DFT results

crystal	symmetry	functional	result
CaLa2AlN	P4/mmm	r2SCAN+rVV10	average QTAIM atomic volume of Ca 14.9 Å^3; average QTAIM atomic volume of La 25.2 Å^3; average QTAIM atomic volume of Al 44.7 Å^3; average QTAIM atomic volume of N 16.4 Å^3
VMo	Cmmm	DFT (r2SCAN)	average QTAIM atomic volume of V 11.6 Å^3; average QTAIM atomic volume of Mo 17.2 Å^3
LaRhAgGa2	P4/nmm	DFT (r2SCAN)	average QTAIM atomic volume of La 22.4 Å^3; average QTAIM atomic volume of Rh 20.4 Å^3; average QTAIM atomic volume of Ag 23.0 Å^3; average QTAIM atomic volume of Ga 17.2 Å^3
ZnIn4Ga5	C2	DFT (r2SCAN)	average QTAIM atomic volume of Zn 16.4 Å^3; average QTAIM atomic volume of In 23.7 Å^3; average QTAIM atomic volume of Ga 20.1 Å^3
K2N3	Fdd2	r2SCAN+rVV10	average QTAIM atomic volume of K 52.4 Å^3; average QTAIM atomic volume of N 18.9 Å^3
Cs3RbMg2Cl8	P-3m1	r2SCAN+rVV10	average QTAIM atomic volume of Cs 42.2 Å^3; average QTAIM atomic volume of Rb 25.2 Å^3; average QTAIM atomic volume of Mg 5.9 Å^3; average QTAIM atomic volume of Cl 40.1 Å^3
La5Cu2Ge	I4/mcm	DFT (r2SCAN)	average QTAIM atomic volume of La 27.2 Å^3; average QTAIM atomic volume of Cu 25.3 Å^3; average QTAIM atomic volume of Ge 34.8 Å^3
Hf2Pt2Au	P4/mbm	DFT (r2SCAN)	average QTAIM atomic volume of Hf 12.8 Å^3; average QTAIM atomic volume of Pt 22.0 Å^3; average QTAIM atomic volume of Au 22.9 Å^3
Sm3Bi7	Immm	r2SCAN+rVV10	average QTAIM atomic volume of Sm 20.8 Å^3; average QTAIM atomic volume of Bi 35.4 Å^3
Ba2Rh3Bi4	Fmmm	r2SCAN+rVV10	average QTAIM atomic volume of Ba 26.8 Å^3; average QTAIM atomic volume of Rh 21.5 Å^3; average QTAIM atomic volume of Bi 31.1 Å^3
Ba3LaPu2O9	P3m1	r2SCAN+U	average QTAIM atomic volume of Ba 25.9 Å^3; average QTAIM atomic volume of La 17.6 Å^3; average QTAIM atomic volume of Pu 15.1 Å^3; average QTAIM atomic volume of O 15.7 Å^3
Na4Ca2SnAs4	Cc	r2SCAN+rVV10	average QTAIM atomic volume of Na 10.8 Å^3; average QTAIM atomic volume of Ca 15.3 Å^3; average QTAIM atomic volume of Sn 22.4 Å^3; average QTAIM atomic volume of As 46.9 Å^3
YNi2Ir3	P6/mmm	DFT (r2SCAN)	average QTAIM atomic volume of Y 14.3 Å^3; average QTAIM atomic volume of Ni 11.5 Å^3; average QTAIM atomic volume of Ir 18.8 Å^3
BaRh2Ge2	I4/mmm	DFT (r2SCAN)	average QTAIM atomic volume of Ba 26.3 Å^3; average QTAIM atomic volume of Rh 19.9 Å^3; average QTAIM atomic volume of Ge 20.5 Å^3
Mn3Co3Si2	R3m	DFT (r2SCAN)	average QTAIM atomic volume of Mn 10.2 Å^3; average QTAIM atomic volume of Co 11.4 Å^3; average QTAIM atomic volume of Si 12.4 Å^3
Ce3N2Te2	C2/m	DFT (r2SCAN)	average QTAIM atomic volume of Ce 20.3 Å^3; average QTAIM atomic volume of N 15.5 Å^3; average QTAIM atomic volume of Te 40.9 Å^3
MnAu6	P4/mmm	DFT (r2SCAN)	average QTAIM atomic volume of Mn 10.9 Å^3; average QTAIM atomic volume of Au 19.9 Å^3
Fe3Pt3Cu2	Immm	DFT (r2SCAN)	average QTAIM atomic volume of Fe 10.2 Å^3; average QTAIM atomic volume of Pt 17.9 Å^3; average QTAIM atomic volume of Cu 11.3 Å^3
Sc2Ga	P63/mmc	DFT (r2SCAN)	average QTAIM atomic volume of Sc 13.7 Å^3; average QTAIM atomic volume of Ga 33.6 Å^3
Ba2ZrO4	Pbam	DFT (r2SCAN)	average QTAIM atomic volume of Ba 23.2 Å^3; average QTAIM atomic volume of Zr 10.8 Å^3; average QTAIM atomic volume of O 15.4 Å^3
Fe5Si3	Cmmm	DFT (r2SCAN)	average QTAIM atomic volume of Fe 10.5 Å^3; average QTAIM atomic volume of Si 10.4 Å^3
Mn2FeRh	I-4m2	DFT (r2SCAN)	average QTAIM atomic volume of Mn 11.8 Å^3; average QTAIM atomic volume of Fe 12.3 Å^3; average QTAIM atomic volume of Rh 18.3 Å^3
HfTiN	P3m1	DFT (r2SCAN)	average QTAIM atomic volume of Hf 17.4 Å^3; average QTAIM atomic volume of Ti 12.2 Å^3; average QTAIM atomic volume of N 11.8 Å^3
KOsONCl5	P21/m	r2SCAN+rVV10	average QTAIM atomic volume of K 21.1 Å^3; average QTAIM atomic volume of Os 12.9 Å^3; average QTAIM atomic volume of O 16.6 Å^3; average QTAIM atomic volume of N 10.9 Å^3; average QTAIM atomic volume of Cl 29.3 Å^3
ordered Ta0.0625Nb0.9375	Cmmm	DFT (r2SCAN)	average QTAIM atomic volume of Ta 19.4 Å^3; average QTAIM atomic volume of Nb 17.9 Å^3
HoAlGe	Cmcm	DFT (r2SCAN)	average QTAIM atomic volume of Ho 17.0 Å^3; average QTAIM atomic volume of Al 14.9 Å^3; average QTAIM atomic volume of Ge 27.8 Å^3
Er4Ir7Ge6	Im-3m	DFT (r2SCAN)	average QTAIM atomic volume of Er 13.7 Å^3; average QTAIM atomic volume of Ir 19.8 Å^3; average QTAIM atomic volume of Ge 15.5 Å^3
Sc5Ni2	Ibam	DFT (r2SCAN)	average QTAIM atomic volume of Sc 13.7 Å^3; average QTAIM atomic volume of Ni 33.4 Å^3
RuAsO4	I41md	DFT (r2SCAN)	average QTAIM atomic volume of Ru 11.3 Å^3; average QTAIM atomic volume of As 6.8 Å^3; average QTAIM atomic volume of O 10.6 Å^3
Y6RhAs2	P-62m	r2SCAN+rVV10	average QTAIM atomic volume of Y 19.3 Å^3; average QTAIM atomic volume of Rh 37.9 Å^3; average QTAIM atomic volume of As 34.8 Å^3
Cs3Mn2H9	P63/mmc	DFT (r2SCAN)	average QTAIM atomic volume of Cs 40.4 Å^3; average QTAIM atomic volume of Mn 12.2 Å^3; average QTAIM atomic volume of H 12.9 Å^3
La6As2Te3S	C2/m	r2SCAN+rVV10	average QTAIM atomic volume of La 23.9 Å^3; average QTAIM atomic volume of As 35.1 Å^3; average QTAIM atomic volume of Te 42.1 Å^3; average QTAIM atomic volume of S 29.8 Å^3